Computed values

Task: estimate the PBEsol, harmonic result for PaB12 in Fm-3m, #225.
Answer: lowest non-acoustic phonon frequency at Γ using the PBEsol functional (negative values denote imaginary modes) 254 cm^-1, GGA-PBEsol frequency of the top Gamma-point phonon excluding the LO shift 1035 cm^-1, PBEsol-calculated frequency of the lowest-lying cell-doubling phonon (negative for an unstable mode) 141 cm^-1, PBEsol frequency of the most unstable phonon mode (negative, or 0 if no mode is unstable) 0 cm^-1, maximum phonon frequency (PBEsol) 1035 cm^-1 and ⟨ωph⟩ from PBEsol 620 cm^-1

Q: What does PBEsol, harmonic give for CuPN2 in I-42d, #122?
A: The lowest non-acoustic phonon frequency at Γ using the PBEsol functional (negative values denote imaginary modes) is 120 cm^-1, the GGA-PBEsol frequency of the top Gamma-point phonon excluding the LO shift is 976 cm^-1, the PBEsol-calculated frequency of the lowest-lying cell-doubling phonon (negative for an unstable mode) is 97 cm^-1, the PBEsol frequency of the most unstable phonon mode (negative, or 0 if no mode is unstable) is 0 cm^-1, the maximum phonon frequency (PBEsol) is 1083 cm^-1 and the ⟨ωph⟩ from PBEsol is 485 cm^-1.

Task: estimate the PBEsol, harmonic result for RbAuBr3Cl in Pc, #7.
Answer: lowest non-acoustic phonon frequency at Γ using the PBEsol functional (negative values denote imaginary modes) 22 cm^-1, GGA-PBEsol frequency of the top Gamma-point phonon excluding the LO shift 328 cm^-1, PBEsol-calculated frequency of the lowest-lying cell-doubling phonon (negative for an unstable mode) 13 cm^-1, PBEsol frequency of the most unstable phonon mode (negative, or 0 if no mode is unstable) 0 cm^-1, maximum phonon frequency (PBEsol) 332 cm^-1 and ⟨ωph⟩ from PBEsol 107 cm^-1

Q: What does PBEsol, harmonic give for ZnAl2S4 in Pc, #7?
A: The lowest non-acoustic phonon frequency at Γ using the PBEsol functional (negative values denote imaginary modes) is 75 cm^-1, the GGA-PBEsol frequency of the top Gamma-point phonon excluding the LO shift is 468 cm^-1, the PBEsol-calculated frequency of the lowest-lying cell-doubling phonon (negative for an unstable mode) is 54 cm^-1, the PBEsol frequency of the most unstable phonon mode (negative, or 0 if no mode is unstable) is 0 cm^-1, the maximum phonon frequency (PBEsol) is 496 cm^-1 and the ⟨ωph⟩ from PBEsol is 261 cm^-1.

Q: What does PBEsol, harmonic give for MnNi3Be4 in I4/mmm, #139 (element: Be)?
A: The lowest non-acoustic phonon frequency at Γ using the PBEsol functional (negative values denote imaginary modes) is 197 cm^-1, the GGA-PBEsol frequency of the top Gamma-point phonon excluding the LO shift is 546 cm^-1, the PBEsol-calculated frequency of the lowest-lying cell-doubling phonon (negative for an unstable mode) is 134 cm^-1, the PBEsol frequency of the most unstable phonon mode (negative, or 0 if no mode is unstable) is 0 cm^-1, the maximum phonon frequency (PBEsol) is 551 cm^-1 and the ⟨ωph⟩ from PBEsol is 351 cm^-1.

Task: estimate the PBEsol, harmonic result for Li3P7 in R3m, #160.
Answer: lowest non-acoustic phonon frequency at Γ using the PBEsol functional (negative values denote imaginary modes) 77 cm^-1, GGA-PBEsol frequency of the top Gamma-point phonon excluding the LO shift 471 cm^-1, PBEsol-calculated frequency of the lowest-lying cell-doubling phonon (negative for an unstable mode) -35 cm^-1, PBEsol frequency of the most unstable phonon mode (negative, or 0 if no mode is unstable) -35 cm^-1 and maximum phonon frequency (PBEsol) 476 cm^-1

Q: What does PBEsol, harmonic give for Ta2VCAs in Cmcm, #63?
A: The lowest non-acoustic phonon frequency at Γ using the PBEsol functional (negative values denote imaginary modes) is 86 cm^-1, the GGA-PBEsol frequency of the top Gamma-point phonon excluding the LO shift is 698 cm^-1, the PBEsol-calculated frequency of the lowest-lying cell-doubling phonon (negative for an unstable mode) is 57 cm^-1, the PBEsol frequency of the most unstable phonon mode (negative, or 0 if no mode is unstable) is 0 cm^-1, the maximum phonon frequency (PBEsol) is 699 cm^-1 and the ⟨ωph⟩ from PBEsol is 272 cm^-1.

Q: What does PBEsol, harmonic give for Tl2SnTe5 in I4/mcm, #140 (element: Tl)?
A: The lowest non-acoustic phonon frequency at Γ using the PBEsol functional (negative values denote imaginary modes) is 18 cm^-1, the GGA-PBEsol frequency of the top Gamma-point phonon excluding the LO shift is 176 cm^-1, the PBEsol-calculated frequency of the lowest-lying cell-doubling phonon (negative for an unstable mode) is 11 cm^-1, the PBEsol frequency of the most unstable phonon mode (negative, or 0 if no mode is unstable) is 0 cm^-1, the maximum phonon frequency (PBEsol) is 176 cm^-1 and the ⟨ωph⟩ from PBEsol is 74 cm^-1.

Q: What does PBEsol, harmonic give for Ba3SnO4(O2) in Cmmm?
A: The lowest non-acoustic phonon frequency at Γ using the PBEsol functional (negative values denote imaginary modes) is -31 cm^-1, the GGA-PBEsol frequency of the top Gamma-point phonon excluding the LO shift is 989 cm^-1, the PBEsol-calculated frequency of the lowest-lying cell-doubling phonon (negative for an unstable mode) is -47 cm^-1, the PBEsol frequency of the most unstable phonon mode (negative, or 0 if no mode is unstable) is -47 cm^-1 and the maximum phonon frequency (PBEsol) is 1000 cm^-1.

Task: estimate the PBEsol, harmonic result for NiRhP in P4/nmm, #129.
Answer: lowest non-acoustic phonon frequency at Γ using the PBEsol functional (negative values denote imaginary modes) 105 cm^-1, GGA-PBEsol frequency of the top Gamma-point phonon excluding the LO shift 479 cm^-1, PBEsol-calculated frequency of the lowest-lying cell-doubling phonon (negative for an unstable mode) 58 cm^-1, PBEsol frequency of the most unstable phonon mode (negative, or 0 if no mode is unstable) 0 cm^-1, maximum phonon frequency (PBEsol) 484 cm^-1 and ⟨ωph⟩ from PBEsol 237 cm^-1

Task: estimate the PBEsol, harmonic result for CsAlBr4 in Pnma, #62.
Answer: lowest non-acoustic phonon frequency at Γ using the PBEsol functional (negative values denote imaginary modes) -20 cm^-1, GGA-PBEsol frequency of the top Gamma-point phonon excluding the LO shift 428 cm^-1, PBEsol-calculated frequency of the lowest-lying cell-doubling phonon (negative for an unstable mode) -17 cm^-1, PBEsol frequency of the most unstable phonon mode (negative, or 0 if no mode is unstable) -20 cm^-1 and maximum phonon frequency (PBEsol) 434 cm^-1

Q: What does PBEsol, harmonic give for full-Heusler Na2TlSb?
A: The lowest non-acoustic phonon frequency at Γ using the PBEsol functional (negative values denote imaginary modes) is 30 cm^-1, the GGA-PBEsol frequency of the top Gamma-point phonon excluding the LO shift is 162 cm^-1, the PBEsol-calculated frequency of the lowest-lying cell-doubling phonon (negative for an unstable mode) is -32 cm^-1, the PBEsol frequency of the most unstable phonon mode (negative, or 0 if no mode is unstable) is -32 cm^-1 and the maximum phonon frequency (PBEsol) is 183 cm^-1.

Q: What does PBEsol, harmonic give for KMo3Te3 in P63/m?
A: The lowest non-acoustic phonon frequency at Γ using the PBEsol functional (negative values denote imaginary modes) is 35 cm^-1, the GGA-PBEsol frequency of the top Gamma-point phonon excluding the LO shift is 272 cm^-1, the PBEsol-calculated frequency of the lowest-lying cell-doubling phonon (negative for an unstable mode) is 19 cm^-1, the PBEsol frequency of the most unstable phonon mode (negative, or 0 if no mode is unstable) is 0 cm^-1, the maximum phonon frequency (PBEsol) is 282 cm^-1 and the ⟨ωph⟩ from PBEsol is 149 cm^-1.

Task: estimate the PBEsol, harmonic result for Y2C2Te in C2/m.
Answer: lowest non-acoustic phonon frequency at Γ using the PBEsol functional (negative values denote imaginary modes) 107 cm^-1, GGA-PBEsol frequency of the top Gamma-point phonon excluding the LO shift 1502 cm^-1, PBEsol-calculated frequency of the lowest-lying cell-doubling phonon (negative for an unstable mode) 59 cm^-1, PBEsol frequency of the most unstable phonon mode (negative, or 0 if no mode is unstable) 0 cm^-1, maximum phonon frequency (PBEsol) 1502 cm^-1 and ⟨ωph⟩ from PBEsol 303 cm^-1

Q: What does PBEsol, harmonic give for NaLaS4 in P4/nbm, #125 (element: Na)?
A: The lowest non-acoustic phonon frequency at Γ using the PBEsol functional (negative values denote imaginary modes) is 19 cm^-1, the GGA-PBEsol frequency of the top Gamma-point phonon excluding the LO shift is 481 cm^-1, the PBEsol-calculated frequency of the lowest-lying cell-doubling phonon (negative for an unstable mode) is 30 cm^-1, the PBEsol frequency of the most unstable phonon mode (negative, or 0 if no mode is unstable) is 0 cm^-1, the maximum phonon frequency (PBEsol) is 481 cm^-1 and the ⟨ωph⟩ from PBEsol is 186 cm^-1.

Q: What does PBEsol, harmonic give for LiRhSe2 in P-3m1, #164?
A: The lowest non-acoustic phonon frequency at Γ using the PBEsol functional (negative values denote imaginary modes) is 182 cm^-1, the GGA-PBEsol frequency of the top Gamma-point phonon excluding the LO shift is 306 cm^-1, the PBEsol-calculated frequency of the lowest-lying cell-doubling phonon (negative for an unstable mode) is 42 cm^-1, the PBEsol frequency of the most unstable phonon mode (negative, or 0 if no mode is unstable) is 0 cm^-1, the maximum phonon frequency (PBEsol) is 354 cm^-1 and the ⟨ωph⟩ from PBEsol is 193 cm^-1.